Calculated properties

Formula  Symmetry  Case  Functional  Result  experiment
NV⁻ center in diamond with 0.8% ¹³C under (+1.5, −0.5, 0)% strain  -  -  VASP (PBE) and PyCCE  nuclear spin memories per defect 0.238; T2* (Ramsey) 3.05 µs; transverse relaxation time T2 1.23 ms  -
Ca2TiS4  Cmmm  -  DFT (PBEsol)  ρ_calc 2.62 g/cm3  -
NaSr₂GdO₄  Cmmm, No. 65  -  DFT (r2SCAN)  cell volume per atom 16.0 Å^3/atom  -
LaNi₂Sb₂  P4/nmm, No. 129  -  DFT (r2SCAN)  E_form -0.73 eV per atom  -
Br|Ge1Si1|CN at −1.5% strain with 24×10¹² electrons per cm²  -  -  DFT (r2SCAN)  Stark-induced change in the band gap 68 meV; gate voltage Vg 1.73 V; capacitive equivalent oxide thickness (CET) 1.42 nm  -
TlY₂CuSe₄  R3m, No. 160  -  DFT (r2SCAN)  net magnetization 0.00 μB per atom  -
Ba₃TiTe₅  Imm2, No. 44  (101) surface  r²SCAN+rVV10  surface energy γ 0.54 J/m²  -
As₂O₃  Cc, No. 9  -  DFT (r2SCAN)  E_form -1.24 eV per atom  As2O3 (phase not stated): formation enthalpy -156.4 kcal/mol (298 K)